Simulation summary

Formula & Case & Functional & Remark & Piezoelectrically stiffened longitudinal sound velocity along the c axis [km/s] \\
\hline
wurtzite AlN co-doped with Zn (16.7% of cation sites) and Si (16.7% of cation sites) & (0001) film at +3% biaxial strain, one quasi-random Al32Zn8Si8N48 cell & r²SCAN & not checked against measurements & 9.71 \\
wurtzite GaN co-doped with Mg (16.7% of cation sites) and Hf (16.7% of cation sites) & (0001) film at -2% biaxial strain, one quasi-random Ga32Mg8Hf8N48 cell & PBEsol & not checked against measurements & 6.70 \\
wurtzite GaN with hafnium substituted on 6.25% of cation sites and a compensating cation-vacancy concentration of 2.08% of cation sites & stress-free, one quasi-random Ga44Hf3N48 cell & HSE06 & not checked against measurements & 7.50 \\
w-AlN:In with In at 16.7% of cation sites & stress-free, one quasi-random Al40In8N48 cell & HSE06 & - & 9.59 \\
w-BeO:Zn with Zn at 4.17% of cation sites & stress-free, one quasi-random Be46Zn2O48 cell & LDA & not checked against measurements & 12.10 \\
w-GaN:Lu with Lu at 33.3% of cation sites & (0001) film at 0% biaxial strain, one quasi-random Ga32Lu16N48 cell & r²SCAN & not checked against measurements & 5.72 \\
wurtzite GaN with Sc on 50% of the cation sites & (0001) film at +2% biaxial strain, one quasi-random Ga24Sc24N48 cell & PBEsol & not checked against measurements & 6.45 \\
wurtzite AlN with Be on 12.5% of the cation sites and Ge on 12.5% of the cation sites & stress-free, one quasi-random Al36Be6Ge6N48 cell & LDA & - & 10.29 \\
wurtzite Al0.67Sc0.33N with In on 16.7% of the cation sites & stress-free, one quasi-random Al24Sc16In8N48 cell & HSE06 & - & 7.79 \\
wurtzite GaN with Sc on 41.7% of the cation sites & (0001) film at -1% biaxial strain, one quasi-random Ga28Sc20N48 cell & r2SCAN+rVV10 & not checked against measurements & 7.12 \\
(C, O)-codoped wurtzite AlN (4.17% and 4.17% of anion sites, respectively) & stress-free, Al48C2N44O2 cell & PBEsol & - & 10.64 \\
wurtzite GaN co-doped with Ca (12.5% of cation sites) and Si (12.5% of cation sites) & stress-free, one quasi-random Ga36Ca6Si6N48 cell & HSE06 & not checked against measurements & 7.87 \\
wurtzite AlN co-doped with Mg (8.33% of cation sites) and Zr (8.33% of cation sites) & (0001) film at +3% biaxial strain, one quasi-random Al40Mg4Zr4N48 cell & r²SCAN & not checked against measurements & 9.17 \\
w-GaN:Sc with Sc at 25% of cation sites, located in every other (0001) cation plane & stress-free, Ga36Sc12N48 cell & r²SCAN & not checked against measurements & 7.54 \\
w-AlN:Y with Y at 33.3% of cation sites & (0001) film at -2% biaxial strain, one quasi-random Al32Y16N48 cell & LDA & not checked against measurements & 8.07 \\
wurtzite AlN with Mg on 12.5% of the cation sites and Hf on 12.5% of the cation sites & stress-free, one quasi-random Al36Mg6Hf6N48 cell & r²SCAN & - & 8.24 \\
wurtzite GaN with In on 8.33% of the cation sites & (0001) film at -2% biaxial strain, one quasi-random Ga44In4N48 cell & r²SCAN & not checked against measurements & 8.13 \\
wurtzite AlN co-doped with Be (25% of cation sites) and Ge (25% of cation sites) & stress-free, one quasi-random Al24Be12Ge12N48 cell & r2SCAN+rVV10 & - & 10.13 \\
w-Al0.67Sc0.33N:Y with Y at 8.33% of cation sites & (0001) film at +1% biaxial strain, one quasi-random Al28Sc16Y4N48 cell & r²SCAN & not checked against measurements & 8.19 \\
wurtzite AlN co-doped with Zn (16.7% of cation sites) and Ti (16.7% of cation sites) & (0001) film at +2% biaxial strain, one quasi-random Al32Zn8Ti8N48 cell & PBEsol & not checked against measurements & 8.28 \\
w-Ga0.75Sc0.25N:Lu with Lu at 12.5% of cation sites & stress-free, one quasi-random Ga30Sc12Lu6N48 cell & r2SCAN+rVV10 & not checked against measurements & 6.29 \\
wurtzite AlN co-doped with Mg (16.7% of cation sites) and Sn (16.7% of cation sites) & stress-free, one quasi-random Al32Mg8Sn8N48 cell & LDA & - & 8.96 \\
wurtzite ZnO with Ca on 4.17% of the cation sites & stress-free, one quasi-random Zn46Ca2O48 cell & HSE06 & not checked against measurements & 6.36 \\
w-AlN:Sc with Sc at 25% of cation sites & (0001) film at +1% biaxial strain, one quasi-random Al36Sc12N48 cell & PBEsol & not checked against measurements & 8.83 \\